DFT results

TaTi3Si4 (Pmmm), +3% uniaxial strain along [100] by PET-OMat-S (machine-learned potential) => atomic volume 15.1 Å3/atom
GeTiO3 (P4mm) by GGA-PBEsol => atomic volume 12.3 Å3/atom